Formula  Space group  System  Functional  Result
SrPbGeSe4  Ama2  -  r2SCAN+rVV10  median energy of the optical transitions 4.514 eV
InAl3AsSb3  P3m1  -  PET-OMat-S (machine-learned potential)  lowest optical phonon at the zone centre (negative if imaginary) 37.68 cm⁻¹
CaLa2RhO6  R-3  -2.25% equibiaxial strain in (0001), other strain components zero  DFT-PBEsol  calculated band gap 0.00 eV
Sc6Zr3SO2  C2/m  +4.5% shear, axes [001] and [010]  AM05  density of states within about 0.4 eV of the Fermi level 0.967 states/eV per atom